When trigonal Cs2 F6 Pb1 (#164) is calculated with DFT (r2SCAN), the band gap E_g neglecting spin-orbit coupling (r2SCAN) is 4.52 eV.